DFT results

When missing O atom with H added, near the boundary of amorphous La2O3 on amorphous SiO2 (6.1 Å into the amorphous La2O3 from interface 1) is calculated with HISS (remark: one site in one model; a metastable level in HSE06; the passivant doesn't stay bonded at the defect; its depth differs with its charge; the same calculation in HSE06 missed its lab check), the ε(+3/+2) − E_VBM, a-La2O3 is 3.87 eV. We ran TASK on O-vacancy defect near the interface of an amorphous La2O3 film on amorphous HfO2 (2.2 Å into the amorphous HfO2 from interface 2, at a site bonded to 4 Hf) (remark: one site in one model; the same calculation in HSE06 missed its lab check) and found that its ε(0/-2) − E_VBM, a-La2O3 is 3.60 eV.